Computed values

Ba2CPNI2 (Cm)
functional: r²SCAN
electron effective mass: 1.80 electron masses

Sr2Y2CuAgSeSTe4 (Cm), 2 + 2 superlattice
functional: PBEsol
electron effective mass: 0.51 electron masses

ordered AgAl0.5Ga0.5S2 (I-4), 1 + 1 superlattice
functional: PBEsol
electron effective mass: 0.18 electron masses

Cs2Au2TeSe (Amm2), 1 + 1 superlattice
functional: PBEsol
electron effective mass: 0.38 electron masses

ordered Hf0.5Zr0.5O2 (P2_1), 4 + 4 superlattice
functional: r²SCAN
electron effective mass: 1.31 electron masses

Ba2Sr2AgAuO4F2 (C2/m), 4 + 4 superlattice
functional: HSE06
electron effective mass: 1.36 electron masses

post-perovskite sodium zinc fluoride (Cmcm)
functional: r²SCAN
electron effective mass: 0.52 electron masses

InHS (P-1)
functional: HSE06+D3
electron effective mass: 0.31 electron masses

Sr3Ca3SeTeS4 (C2), 2 + 2 superlattice
functional: r²SCAN
remark: doubtful
electron effective mass: 0.41 electron masses

aluminum vanadate (Fd-3m)
functional: TASK
electron effective mass: 2.97 electron masses

ordered K0.5Na0.5CuTe0.5Se0.5 (P3m1), 1 + 1 superlattice
functional: HSE06
electron effective mass: 0.16 electron masses

KCuC2 (P4/mmm)
functional: r²SCAN
electron effective mass: 0.53 electron masses

In2SeSH2 (Pm), 2 + 2 superlattice
functional: HSE06+D3
electron effective mass: 0.29 electron masses

AgGa2S3Br (Cm)
functional: AM05
electron effective mass: 0.23 electron masses

Ba2CPNIBr (Cm), 1 + 1 superlattice
functional: TASK
electron effective mass: 1.81 electron masses

ordered AlSe0.5S0.5 (Cmme), 2 + 2 superlattice
functional: r²SCAN
electron effective mass: 0.43 electron masses

ScAgCdP2 (P3m1)
functional: HSE06
electron effective mass: 0.59 electron masses

RbTlF2 (Pmma), 4 + 4 superlattice
functional: rev-vdW-DF2
electron effective mass: 0.54 electron masses

BiSbNb2O8 (Cm), 1 + 1 superlattice
functional: MS0
remark: doubtful
electron effective mass: 1.68 electron masses

NaAgCu2Zr2S6 (Amm2), 1 + 1 superlattice
functional: PBEsol
remark: doubtful
electron effective mass: 0.52 electron masses

YScTa2Ir4Sb4 (Pm), 1 + 1 superlattice
functional: r²SCAN
electron effective mass: 0.64 electron masses

GeSeS (Pmmn), 4 + 4 superlattice
functional: r²SCAN+D3(BJ)
electron effective mass: 0.20 electron masses

AuInGeSe2S2 (C2), 1 + 1 superlattice
functional: r²SCAN
electron effective mass: 0.14 electron masses

ordered HfSi0.5Ge0.5O4 (I-4m2), 1 + 1 superlattice
functional: PBEsol
electron effective mass: 0.55 electron masses